First-principles data

TiCo5 (F-43m) by r2SCAN (remark: doubtful) → formation enthalpy -0.1 eV atom⁻¹
VMo5 (Cmmm) by HSE06 → formation enthalpy -0.1 eV atom⁻¹
Ga8N3Sb5 (P3m1) by PBEsol → formation enthalpy 0.2 eV atom⁻¹
InGa6Sb7 (R3) by HSE06 → formation enthalpy -0.2 eV atom⁻¹
In2S2Se (I4_1md) by PBEsol → formation enthalpy -0.5 eV atom⁻¹
Mg6Rh4ZnCdSi4 (Cm) by SevenNet-l3i5 (machine-learned potential) → formation enthalpy -0.5 eV atom⁻¹
Zr2I4BrCl (Pm) by SCAN (remark: doubtful: it includes the strain energy of another functional's geometry) → formation enthalpy -1.5 eV atom⁻¹
Au2HgSiS2Se2 (Fmm2) by PET-OMat-S+D3(BJ) (machine-learned potential) → formation enthalpy -0.2 eV atom⁻¹
SrAg6F8 (R-3) by r2SCAN → formation enthalpy -1.7 eV atom⁻¹
SnHfMoSe6 (P3m1) by optPBE-vdW (remark: doubtful: it includes the strain energy of another functional's geometry) → formation enthalpy -0.6 eV atom⁻¹
MnRh2Al4 (P4/mmm) by BLYP (remark: doubtful: it includes the strain energy of another functional's geometry) → formation enthalpy -0.8 eV atom⁻¹
MoRuSi (P-6m2) by r2SCAN+rVV10 → formation enthalpy -0.3 eV atom⁻¹
Fe2CoPd (P-6m2) by r2SCAN (remark: doubtful: it includes the strain energy of another functional's geometry) → formation enthalpy 0.1 eV atom⁻¹
La5As4Bi (I4/mmm) by revTPSS → formation enthalpy -1.5 eV atom⁻¹
La4GeP2Se (P-1) by PBEsol → formation enthalpy -1.5 eV atom⁻¹
In3AlGa2P3Sb3 (P31m) by LAK (remark: doubtful: it includes the strain energy of another functional's geometry) → formation enthalpy -0.4 eV atom⁻¹
In3AlNAs3 (P3m1) by r2SCAN → formation enthalpy -0.2 eV atom⁻¹
C4H6Te4 (P2_1/c) by rVV10 → formation enthalpy 0.2 eV atom⁻¹
VNi7 (Fm-3m) by r2SCAN (remark: doubtful) → formation enthalpy 0.0 eV atom⁻¹
Sc4In2GaN7 (I4mm) by PET-OMAD-S (machine-learned potential) → formation enthalpy -1.1 eV atom⁻¹
Nb3TeI7 (P3m1) by LDA (remark: doubtful: it includes the strain energy of another functional's geometry) → formation enthalpy -0.9 eV atom⁻¹
MgZr4In5 (P4/mmm) by PET-OMAD-S (machine-learned potential) → formation enthalpy -0.3 eV atom⁻¹
Zr4HfAlN6 (C2/m) by vdW-DF-C09 (remark: doubtful: it includes the strain energy of another functional's geometry) → formation enthalpy -1.7 eV atom⁻¹
TaWCo3Cu (R3m) by PET-OMat-S (machine-learned potential) → formation enthalpy 0.0 eV atom⁻¹
HfZrCu2Ga2 (P-6m2), P-6m2-type order, 25% pairs of dissimilar atoms by PET-OMAD-S (machine-learned potential) → formation enthalpy -0.5 eV atom⁻¹
BaAl2HfO6 (R-3) by SevenNet-l3i5+D3(BJ) (machine-learned potential) → formation enthalpy -3.1 eV atom⁻¹
Cd5Mg2STe6 (Cm) by PBEsol → formation enthalpy -0.5 eV atom⁻¹
Y4BiSbS4 (P4/mmm) by HSE06 (remark: doubtful: it includes the strain energy of another functional's geometry) → formation enthalpy -1.5 eV atom⁻¹
RbLi2LaCl6 (R-3) by PBEsol → formation enthalpy -2.1 eV atom⁻¹
YHBrI (P-3m1) by rev-vdW-DF2 → formation enthalpy -1.6 eV atom⁻¹
LiAgMoO4 (I-4) by RPA@r2SCAN (remark: doubtful: it includes the strain energy of another functional's geometry) → formation enthalpy -1.7 eV atom⁻¹
Mn3AlTe6 (Pm) by SevenNet-0 (machine-learned potential) → formation enthalpy -0.2 eV atom⁻¹